Computed values

We ran HSE on Zn2Ni2TiSiO8 in Imm2 and found that its computed band gap is 4.45 eV.
When a film with its surfaces parallel to the (110) planes of CaLaCd2 (slab thickness of about 11 Å) is calculated with rVV10, the work function is 3.48 eV.